## AlB2-type ThAl2, ε_[0001] = +2.4%, uniaxial
LDA+SOC results
mean density of states in a window of roughly ±0.2 eV centred on EF: 0.194 states/eV per atom

## Co1 In1 Ni1 [P63/mmc, #194]
SCAN results
mean density of states in a window of roughly ±0.2 eV centred on EF: 1.044 states/eV per atom
spin polarization P close to the Fermi level: -59.05 %
max. atomic spin moment ms: 1.588 μB

## Mo [Im-3m], +1.5% biaxial strain in the (001) plane, other dimensions held
PBE results
mean density of states in a window of roughly ±0.2 eV centred on EF: 0.637 states/eV per atom
Fermi-surface average of vF: 7.613 10⁵ m/s
avg. in-plane stress (+ = tension): 8.722 GPa

## Ba2 Hf1 Te4 [I4/mmm, #139], +0.8% (001) biaxial strain
PBE results
remark: doubtful
mean density of states in a window of roughly ±0.2 eV centred on EF: 0.088 states/eV per atom